| Compound | Symmetry | Functional | Remark | E_form [eV atom⁻¹] |
|---|---|---|---|---|
| Hf2ZrC2N | No. 164 | PBE | doubtful: it includes the strain energy of another functional's geometry | -1.26 |
| Ti3Mo5CN7 | No. 8 | RPBE | doubtful: it includes the strain energy of another functional's geometry | -0.60 |
| CoPtCu2 | No. 47 | revPBE | doubtful: it includes the strain energy of another functional's geometry | 0.07 |
| ZnGeN2 | P-6m2 | PBE+D3(BJ) | - | 0.69 |